r2SCAN meta-GGA gives Sr4RhNbO8 (Cmmm) a stiffness coefficient c<sub>11</sub> of 235 GPa, a stiffness coefficient c<sub>12</sub> of 73.8 GPa, a stiffness coefficient c<sub>13</sub> of 124 GPa, a stiffness coefficient c<sub>22</sub> of 258 GPa, a stiffness coefficient c<sub>23</sub> of 73.3 GPa and a stiffness coefficient c<sub>33</sub> of 235 GPa. r2SCAN meta-GGA gives Fe<sub>2</sub>La<sub>2</sub>Si<sub>2</sub>N (C2/m) a stiffness coefficient c<sub>46</sub> of 9.8 GPa. r²SCAN+rVV10 gives ZnKSb (P-6m2) a stiffness coefficient c<sub>11</sub> of 95.2 GPa, a stiffness coefficient c<sub>12</sub> of 29.3 GPa, a stiffness coefficient c<sub>13</sub> of 5.9 GPa, a stiffness coefficient c<sub>33</sub> of 37.7 GPa and a stiffness coefficient c<sub>44</sub> of 11.3 GPa. r2SCAN meta-GGA predicts that Mo<sub>2</sub>Hf<sub>2</sub>C<sub>3</sub> (C2/m) has a stiffness coefficient c<sub>46</sub> of -14.0 GPa. r2SCAN meta-GGA predicts that ZrHfCSe (P6<sub>3</sub>mc) has a stiffness coefficient c<sub>11</sub> of 297 GPa, a stiffness coefficient c<sub>12</sub> of 84.7 GPa, a stiffness coefficient c<sub>13</sub> of 97.7 GPa, a stiffness coefficient c<sub>33</sub> of 317 GPa and a stiffness coefficient c<sub>44</sub> of 131 GPa. r²SCAN+rVV10 predicts that Y<sub>4</sub>SbTe<sub>2</sub>Se (P2/m) has a stiffness coefficient c<sub>44</sub> of 58.5 GPa, a stiffness coefficient c<sub>55</sub> of 57.4 GPa, a stiffness coefficient c<sub>66</sub> of 39.5 GPa, a stiffness coefficient c<sub>15</sub> of -24.2 GPa, a stiffness coefficient c<sub>25</sub> of 25.5 GPa and a stiffness coefficient c<sub>35</sub> of 0.7 GPa. r²SCAN+rVV10 predicts that SnO (I4/m) (remark: elastically unstable) has a stiffness coefficient c<sub>11</sub> of 16.2 GPa, a stiffness coefficient c<sub>12</sub> of 15.8 GPa, a stiffness coefficient c<sub>13</sub> of 3.1 GPa, a stiffness coefficient c<sub>33</sub> of 92.5 GPa, a stiffness coefficient c<sub>44</sub> of -6.1 GPa and a stiffness coefficient c<sub>66</sub> of 12.0 GPa. r2SCAN meta-GGA gives Sr<sub>2</sub>SiS<sub>8</sub>O<sub>28</sub> (P2<sub>1</sub>/c) a stiffness coefficient c<sub>44</sub> of 18.1 GPa, a stiffness coefficient c<sub>55</sub> of 14.2 GPa, a stiffness coefficient c<sub>66</sub> of 13.1 GPa, a stiffness coefficient c<sub>15</sub> of -4.4 GPa, a stiffness coefficient c<sub>25</sub> of -3.2 GPa and a stiffness coefficient c<sub>35</sub> of -2.3 GPa. r2SCAN meta-GGA gives Ti<sub>2</sub>TeS<sub>2</sub> (P2<sub>1</sub>/m) a stiffness coefficient c<sub>44</sub> of 43.7 GPa, a stiffness coefficient c<sub>55</sub> of 20.3 GPa, a stiffness coefficient c<sub>66</sub> of 32.6 GPa, a stiffness coefficient c<sub>15</sub> of 1.2 GPa, a stiffness coefficient c<sub>25</sub> of 4.4 GPa and a stiffness coefficient c<sub>35</sub> of 15.6 GPa. r2SCAN meta-GGA predicts that Rh<sub>3</sub>Ca<sub>2</sub>P<sub>3</sub> (Pmmn) has a stiffness coefficient c<sub>11</sub> of 186 GPa, a stiffness coefficient c<sub>12</sub> of 86.9 GPa, a stiffness coefficient c<sub>13</sub> of 83.5 GPa, a stiffness coefficient c<sub>22</sub> of 233 GPa, a stiffness coefficient c<sub>23</sub> of 110 GPa and a stiffness coefficient c<sub>33</sub> of 248 GPa. r²SCAN+U gives SnMn<sub>2</sub>BiO<sub>6</sub> (P1) a stiffness coefficient c<sub>24</sub> of -8.4 GPa, a stiffness coefficient c<sub>25</sub> of 19.5 GPa, a stiffness coefficient c<sub>26</sub> of 2.9 GPa, a stiffness coefficient c<sub>34</sub> of 4.6 GPa, a stiffness coefficient c<sub>35</sub> of 10.2 GPa and a stiffness coefficient c<sub>36</sub> of 1.6 GPa. r²SCAN+rVV10 gives La<sub>5</sub>PS<sub>4</sub> (I4/mmm) a stiffness coefficient c<sub>11</sub> of 144 GPa, a stiffness coefficient c<sub>12</sub> of 86.2 GPa, a stiffness coefficient c<sub>13</sub> of 26.3 GPa, a stiffness coefficient c<sub>33</sub> of 205 GPa, a stiffness coefficient c<sub>44</sub> of 27.1 GPa and a stiffness coefficient c<sub>66</sub> of 90.5 GPa. r²SCAN+rVV10 predicts that C<sub>7</sub>H<sub>14</sub>O<sub>2</sub>Cl<sub>2</sub> (P1) has a stiffness coefficient c<sub>11</sub> of 32.6 GPa, a stiffness coefficient c<sub>12</sub> of 6.7 GPa, a stiffness coefficient c<sub>13</sub> of 11.8 GPa, a stiffness coefficient c<sub>22</sub> of 19.6 GPa, a stiffness coefficient c<sub>23</sub> of 14.3 GPa and a stiffness coefficient c<sub>33</sub> of 43.2 GPa. r2SCAN meta-GGA gives AuNi<sub>2</sub>La<sub>2</sub> (Cmmm) a stiffness coefficient c<sub>44</sub> of 17.3 GPa, a stiffness coefficient c<sub>55</sub> of 19.5 GPa and a stiffness coefficient c<sub>66</sub> of 16.8 GPa. r²SCAN+rVV10 gives cubic arsenious oxide a stiffness coefficient c<sub>11</sub> of 25.8 GPa, a stiffness coefficient c<sub>12</sub> of 8.9 GPa and a stiffness coefficient c<sub>44</sub> of 13.7 GPa. r2SCAN meta-GGA predicts that AlGaRuNi (Pmmm) has a stiffness coefficient c<sub>11</sub> of 317 GPa, a stiffness coefficient c<sub>12</sub> of 147 GPa, a stiffness coefficient c<sub>13</sub> of 155 GPa, a stiffness coefficient c<sub>22</sub> of 343 GPa, a stiffness coefficient c<sub>23</sub> of 103 GPa and a stiffness coefficient c<sub>33</sub> of 364 GPa.